Simulation summary

## reaction cyclo[C(CH2CH3)CH(O)CHCHCHCH]* → PhEt* + O* on Ru(10-15), PhEt: ethylbenzene
rev-vdW-DF2 results
remark: not checked against measurements
reaction energy with each species adsorbed separately: -1.45 eV

## the reaction BO* → B* + O* on Rh(211)
rev-vdW-DF2 results
remark: not checked against measurements
reaction energy with each species adsorbed separately: 0.86 eV

## SiHOC(CH3)(CHC(CH3)(O))* → acac* + SiH* on Mo(321), acac: acetylacetonate
rev-vdW-DF2 results
remark: not checked against measurements
reaction energy with each species adsorbed separately: -0.65 eV

## Si(100)-(2×1):H with one H on each dimer atom, etch step (*Si)SiCl3 + Cl(g) → *Si• + SiCl4(g) (Cl• breaking the last Si-Si back bond; once the site has reacted with 2 HCl), 1.18 nm² surface cell
r2SCAN+rVV10 results
remark: not checked against measurements; without the halogen atom's spin-orbit coupling
reaction energy ΔE = E(separated products) − E(separated reactants): -2.29 eV